Simulation summary

According to r²SCAN+rVV10, the reaction Hf(NMe2)4 → Hf(NMe2)3* + NMe2* (Hf(NMe2)4 = tetrakis(dimethylamido)hafnium) at a full inhibitor layer of methanethiol (bound by MeSH → CH3S* + ½ H2; 6.1 per nm²), less one molecule per cell, on bare Cu(111) (1.48 nm² cell) (remark: the inhibitors move aside, over an unknown barrier) has a dTS(Hf–N), reacting atoms of 3.03 Å and a dTS(N–Cu), reacting atoms of 2.25 Å.